Computed values

| Crystal | Case | Theory | Remark | Result |
|---|---|---|---|---|
| Ru(EtCp)2 adsorbed on hydroxylated hexagonal La2O3(0001), with 10.0 OH per nm² | not dissociated, surface concentration 0.83E14 cm-2 | HSE06-D3//r2SCAN+rVV10 | not checked against measurements; one of several forms of this termination; the surface is metastable, as it has a lower form | E_ads (negative for stable adsorption) -1.24 eV |
| O3 on alpha-Al2O3(1-102) bearing 4.1 singly coordinated OH and 4.1 bridging OH per nm² | not dissociated, surface concentration 0.82E14 cm-2 | ωB97M-V//r2SCAN+rVV10 | not checked against measurements | E_ads (negative for stable adsorption) -0.66 eV |
| trisilylamine adsorbed on Si(100)-(2×1), with one F on each dimer atom | coverage 0.85 per nm², intact | rev-vdW-DF2//r2SCAN+rVV10 | not checked against measurements; at best metastable, as a reacted form is lower in r2SCAN+rVV10 | E_ads (negative for stable adsorption) -0.43 eV |
| RuO4/Al(111), clean surface | not dissociated, surface concentration 0.91E14 cm-2 | vdW-DF2 | the same calculation in r2SCAN+rVV10 missed its lab check; the slab relaxes otherwise than in r2SCAN+rVV10; at best metastable, as a reacted form is lower in r2SCAN+rVV10 | E_ads (negative for stable adsorption) -5.39 eV |
| Si2Cl6 on F-covered, Si-terminated TiSi2(111) (C54 phase, F coverage 13.2 nm⁻²) | supercell area of 1.36 nm² | r2SCAN+rVV10//rev-vdW-DF2 | the same calculation in rev-vdW-DF2 missed its lab check on clean surfaces; the surface itself rearranges; the layer rearranges into a lower form than its reference; the layer has a lower arrangement that the search missed; the search may have missed a lower arrangement of the layer; may include a further rebuilding of the surface; the layer is metastable | adsorption energy (negative values indicate binding) -0.47 eV; ΔΔE_ads vs. clean surface (positive = weaker binding) 0.03 eV |
| Ta(NMe2)5 adsorbed on fluorinated bixbyite Y2O3(111), with 3.1 bridging F per nm² | not dissociated, surface concentration 0.52E14 cm-2 | r2SCAN+rVV10 | not checked against measurements | E_ads (negative for stable adsorption) -1.38 eV |
| WF6 adsorbed on the hydroxylated (-111) surface of monoclinic ZrO2 carrying 2.3 terminal OH, 2.3 bridging OH and 2.3 H2O per nm² | not dissociated, surface concentration 0.75E14 cm-2 | ωB97M-V//r2SCAN+rVV10 | not checked against measurements; partly dissociated, with a bond stretched by over 18%; a bond of the surface opens | E_ads (negative for stable adsorption) -2.83 eV |
| Mo(N(CH3)2)4 adsorbed on O-precovered Mo(321) (13.2 O/nm²) | supercell area of 1.67 nm² | r2SCAN+rVV10//rev-vdW-DF2 | the same calculation in rev-vdW-DF2 missed its lab check on clean surfaces; the layer has a lower arrangement that the search missed | adsorption energy (negative values indicate binding) -4.93 eV |